Computed values

- Mg4P6N12S (space group I-43m): r2SCAN meta-GGA V_zz at the Mg nucleus -0.40 ×10²¹ V/m², η_Q(Mg) 0.00, absolute value of the nuclear quadrupole coupling constant of magnesium 1.94 MHz, highest-frequency Mg NQR line 0.583 MHz, V_zz at the P nucleus -0.89 ×10²¹ V/m², η_Q(P) 0.00
- C22H28CuN2O10 (space group P-1): HSE06 hybrid DFT magnitude of the largest Cu magnetic moment within atomic spheres 0.76 μ_B
- Zn4CuLa5 (space group P4/mmm): r2SCAN meta-GGA width of the hyperbolic region 0.00 eV, avg. Im ε_inter for λ from 800 to 2500 nm 30
- shannonite (Pb2O4C): r2SCAN meta-GGA modulus of rigidity 15.8 GPa, Young's modulus of elasticity 38.4 GPa, lateral contraction ratio ν 0.21, ρ 7.23 g/cc, bulk modulus (K) 16.5 GPa, Ranganathan–Ostoja-Starzewski anisotropy index 1.5